Sc$_{3}$In$_{2}$P$_{3}$N$_{2}$ in C2/m, No. 12 by HSE12s (remark: doubtful: it includes the strain energy of another functional's geometry) => energy of mixing from In2Sc3N5 and In2Sc3P5 in the C2/m structure 205.7 meV/atom